At the r2SCAN + Kubo-Greenwood on PBEsol geometries level, randomly placed Al vacancies in Pd2Al3 (space group P-3m1) (6.0 per 100 lattice sites, or 10% of the Al sites, atoms at rest, averaged over directions) (remark: not checked against measurements) shows a residual (zero-temperature) resistivity of 57.1 μΩ·cm and a residual electrical resistivity normalized by defect concentration of 9.5 μΩ cm per % of sites. According to rev-vdW-DF2, tmeda adsorbed on Co/Si-terminated CoSi(100) precovered with 15.4 Si per nm² (1.56 nm² cell, tmeda: tetramethylethylenediamine) (remark: the surface itself rearranges; an adsorbed state may be short-lived; the layer is metastable) has a shortest N–Si bond length between adsorbate and surface of 2.18 angstrom, a longest C-N bond length in the adsorbate of 1.49 angstrom and a length of the C–C bond in the adsorbed state of 1.53 angstrom.